Computed values

Q: What does r2SCAN+rVV10 give for the reaction OH* + aniline → NHPh* + H2O on a-SiO₂ with an OH site density of 4.1 sites/nm² (1.45 nm² supercell) (remark: not checked against measurements; one patch of a glass that a learned potential made; the slab has a lower form)?
A: The reaction energy (from the separated reactants to the separated products) is 0.47 eV.

Q: What does r2SCAN+rVV10//rev-vdW-DF2 give for AlHCl₂* dissociation to AlHCl* + Cl* at the (111) surface of rhodium (remark: this method puts whole depositions too far uphill; a bond is so stretched that an adsorbate may be little more than its pieces; the slab's lower magnetic state isn't used)?
A: The reaction energy (each species adsorbed separately) is -0.23 eV.

Task: estimate the RPBE//rev-vdW-DF2 result for the reaction Al(iPr-amd)(C2H5)* → Al(iPr-amd)* + C2H5* on Al/Ni-terminated NiAl(110) (iPr-amd: N,N'-diisopropylacetamidinate) (remark: this method puts whole depositions too far uphill).
Answer: reaction energy (each species adsorbed separately) -0.15 eV

Task: estimate the r2SCAN+rVV10 result for the etch step (*Si)SiF3 + H2O(g) → *SiH + SiF3(OH)(g) (H2O breaking the last Si-Si back bond; once the site has reacted with 2 F2) on Si(111):F (1 F per top Si) (1.15 nm² surface cell) (remark: not checked against measurements; an adsorbed atom starts beneath the surface; may include the relief of strain in an etched pit; other bonds change too).
Answer: reaction energy (from the separated reactants to the separated products) -1.53 eV, reaction energy (from the separated reactants to the adsorbed products, before desorption) -2.00 eV and desorption energy of the gaseous product 0.47 eV

Task: estimate the rev-vdW-DF2 result for the reaction cyclo[CH(O)CHCHCHCH]* → cyclo[CCH(O)CHCHCH]* + H* on Ru(10-15) (remark: not checked against measurements).
Answer: reaction energy (each species adsorbed separately) -0.15 eV

Q: What does RPBE//r2SCAN+rVV10 give for the etch step *NbOCl + *Cl → NbOCl2(g) (the Nb is an adatom, and takes Cl from the terrace) on Nb(110) with 3.3 Cl/nm² on the terrace (1.23 nm² surface cell) (remark: not checked against measurements)?
A: The reaction energy (to the adsorbed products, before desorption) is 0.52 eV and the reaction energy (to the adsorbed product in its lowest form found) is 0.34 eV.

Task: estimate the optB88-vdW//r2SCAN+rVV10 result for the reaction O-H* + Hf(NMe2)4 → O-Hf(NMe2)3* + HNMe2 (Hf(NMe2)4 = tetrakis(dimethylamido)hafnium) at a full inhibitor layer of butanal (bound by butanal + H* → C4H9O*; 3.0 per nm²) on hydroxylated m-ZrO₂(1̄11) with 4.5 bridging OH/nm² (1.33 nm² supercell) (remark: not checked against measurements).
Answer: reaction energy (from the separated reactants to the adsorbed products) -1.24 eV

Q: What does rev-vdW-DF2 give for the reaction Mo(N(CH3)2)2(NH2)* + H* → Mo(N(CH3)2)(NH2)* + HN(CH3)2* on Mo/N-terminated β-Mo2N(001) (remark: this method puts whole depositions too far uphill)?
A: The reaction energy (each species adsorbed separately) is -0.05 eV.

Q: What does optB88-vdW//rev-vdW-DF2 give for the reaction IrCl(CO)3* + H* → Ir(CO)3* + HCl* on Ir(111) (remark: this method puts whole depositions too far uphill)?
A: The reaction energy (each species adsorbed separately) is 0.96 eV.

Task: estimate the r2SCAN+rVV10 result for the reaction MoO2Cl2 → MoOCl2* + O* at a full inhibitor layer of 1-hexyne (bound by BuCCH → C6H9* + ½ H2; 5.9 per nm²), less one molecule per cell, on bare Mo(110) surface (1.54 nm² supercell) (remark: not checked against measurements; other bonds change too).
Answer: reaction energy (from the separated reactants to the adsorbed products) -3.89 eV

Task: estimate the optB88-vdW//rev-vdW-DF2 result for the reaction Sc(MeCp)* + H* → Sc* + MeCpH* on Al/Sc-terminated Al3Sc(111) (MeCpH: 1-methylcyclopentadiene) (remark: this method puts whole depositions too far uphill).
Answer: reaction energy (each species adsorbed separately) 2.17 eV

Q: What does optB88-vdW//rev-vdW-DF2 give for the elementary step Ti(C₂H₅)I₃* + H* ⟶ TiI₃* + C₂H₆* on Al-terminated γ-phase TiAl(110) (remark: this method puts whole depositions too far uphill)?
A: The reaction energy (each species adsorbed separately) is -0.04 eV.

Q: What does rev-vdW-DF2//r2SCAN+rVV10 give for the etch step *OH + *OH → *O + H2O(g) (H2O forming from OH and a neighbouring OH; once the site has reacted with 2 HCl) on pristine tetragonal SrTiO₃(001) with SrO termination (1.21 nm² surface cell) (remark: not checked against measurements; the initial surface may have a lower form)?
A: The reaction energy (to the separated products) is 1.37 eV.

Q: What does r2SCAN+rVV10//rev-vdW-DF2 give for loss of one H atom from adsorbed CH₂OH to the surface, forming HCHO* and H*, on Si-terminated MoSi₂(112) in the tetragonal phase (remark: not checked against measurements)?
A: The reaction energy (each species adsorbed separately) is -0.70 eV.

Task: estimate the RPBE//r2SCAN+rVV10 result for the reaction NH2* + H* → NH* + H2(g) (elimination from an adsorbed fragment; the group's H leaves with the other site's H) at two neighbouring top atoms (In-NH2 and In-H) on otherwise H-covered InN(0001) (H on three top atoms in four, 1.30 nm² cell) (remark: not checked against measurements; the surface rearranged as it relaxed).
Answer: reaction energy (to the separated products) 0.92 eV, reaction energy (to the adsorbed products, before desorption) 0.95 eV and desorption energy of the gaseous product -0.03 eV

Task: estimate the r2SCAN+rVV10//rev-vdW-DF2 result for the reaction Ti(N(CH3)2)* → Ti(CH3NCH2)* + H* on N/Ti-terminated TiN(100) (remark: this method puts whole depositions too far uphill).
Answer: reaction energy (each species adsorbed separately) 0.65 eV

Task: estimate the r2SCAN+rVV10 result for the ligand transfer O* + MoF6 → O-MoF5* + F*, which hands F to a top Ga atom (originally bonded to 3 O) on clean β-Ga₂O₃(010) (1.37 nm² surface cell) (remark: not checked against measurements; other bonds change too; the surface is metastable, as it has a lower form).
Answer: reaction energy (from the separated reactants to the product, at the best site found) -3.69 eV

Task: estimate the rev-vdW-DF2//r2SCAN+rVV10 result for the reaction Hf(NMe2)4 → Hf(NMe2)3* + NMe2* (Hf(NMe2)4 = tetrakis(dimethylamido)hafnium) at a full inhibitor layer of thiophene (bound by thiophene → C4H4S*; 2.7 per nm²) on bare W(110) (1.48 nm² cell) (remark: not checked against measurements; other bonds change too).
Answer: reaction energy (from the separated reactants to the adsorbed products) -0.60 eV

Q: What does RPBE//rev-vdW-DF2 give for the reaction HCN* → CH* + N* on Si-terminated Mo5Si3(110) (remark: not checked against measurements)?
A: The reaction energy (each species adsorbed separately) is -0.76 eV.

Q: What does RPBE//rev-vdW-DF2 give for the reaction Ti(N(CH3)2)* → Ti(CH3NCH2)* + H* on Si/Ti-terminated C54-TiSi2(131) (axes a < b < c) (remark: this method puts whole depositions too far uphill)?
A: The reaction energy (each species adsorbed separately) is 0.26 eV.

Q: What does rev-vdW-DF2 give for SiH₃OC(CF₃)(CHC(CF₃)(O))(ads) → SiH₂OC(CF₃)(CHC(CF₃)(O))(ads) + H(ads) on Cu(111) (remark: not checked against measurements)?
A: The reaction energy (each species adsorbed separately) is -0.39 eV.

Task: estimate the RPBE//rev-vdW-DF2 result for the surface reaction IrH(PF₃)₄* → Ir(PF₃)₄* + H* on the Si-terminated IrSi(011) surface (axes b < a < c) (remark: this method puts whole depositions too far uphill).
Answer: reaction energy (each species adsorbed separately) 0.19 eV

Q: What does PBE0-D3(BJ) on r2SCAN+rVV10 geometries give for the reaction Si-N + HCl → Si-Cl + H-N of one molecule with one Si-N bond in amorphous SiCN:H with a hydrogen content of 39 at.% (simulation cell Si₃₆N₂₂C₂₈H₅₄) (at one 1.77 Å bond picked for a low transition state, with the attacked Si bonded to 1 H, 1 N and 2 C, and the leaving N to 1 H and 2 Si at angles of 114° and 121° to the bond) (remark: the same calculation in r2SCAN+rVV10 missed its lab check on reaction energies; the glass is a bond-switching model)?
A: The reaction energy (from the free gas and the empty glass, negative if favourable) is -1.68 eV.